Computed values

Calculations on Br6 In1 Li1 Pb2 (R3, no. 146) with r2SCAN+rVV10 yield an energy separation between the two highest valence bands of 0.79 eV.
With r2SCAN+rVV10, we obtain for C10H8Cl3NOS (P-1, no. 2) an energy separation between the two highest valence bands of 0.00 eV.
With r2SCAN, we obtain for ordered Sr0.5Ca0.5S3 (C2, no. 5) an energy separation between the two highest valence bands of 0.88 eV.
Calculations on Li1 Pd2 S3 (R-3m, no. 166) with r2SCAN+rVV10 yield an energy separation between the two highest valence bands of 0.38 eV.
With r2SCAN+rVV10, we obtain for In2 Sb4 Sn1 Zn1 (I-42m, no. 121) an energy separation between the two highest valence bands of 0.00 eV.
Calculations on Na8 Sb4 Sn1 (Fd-3m, no. 227) with r2SCAN+rVV10 yield an energy separation between the two highest valence bands of 0.00 eV.
Calculations on Ba5 Bi2 O2 (P4/mmm, no. 123) with r2SCAN+rVV10 yield an energy separation between the two highest valence bands of 0.00 eV.
With r2SCAN, we obtain for CdAu2F8 (P4/mcc) an energy separation between the two highest valence bands of 0.00 eV.
With r2SCAN, we obtain for Ba1 Na2 O7 P2 (R32, no. 155) an energy separation between the two highest valence bands of 0.00 eV.
With r2SCAN, we obtain for Bi3 Mg2 Ni3 Ta1 (Cc, no. 9) an energy separation between the two highest valence bands of 0.00 eV.
Calculations on K1 Rb1 S4 W1 (P2_1/m, no. 11) with r2SCAN+rVV10 yield an energy separation between the two highest valence bands of 0.00 eV.
Calculations on Li6 O7 Si2 (P-42_1m, no. 113) with r2SCAN yield an energy separation between the two highest valence bands of 0.00 eV.
With r2SCAN+rVV10, we obtain for Br8 Tl2 Zn1 (C2/m, no. 12) an energy separation between the two highest valence bands of 0.00 eV.
Calculations on Ca1 Cs2 O6 Te2 (R-3m, no. 166) with r2SCAN yield an energy separation between the two highest valence bands of 0.01 eV.
With r2SCAN+rVV10, we obtain for C12H14MgN4O10 (P-1) an energy separation between the two highest valence bands of 0.01 eV.
With r2SCAN+rVV10, we obtain for Ra2 S3 Sr1 (P-3m1, no. 164) an energy separation between the two highest valence bands of 0.00 eV.